Calculated properties

DFT-r2SCAN predicts that X1-Y2SiO5 (at 600 K) has an a-axis lattice thermal conductivity of 1.6 W/(m·K), a phonon thermal conductivity along b of 1.9 W/(m·K) and a lattice thermal conductivity κl in the c direction of 1.9 W/(m·K).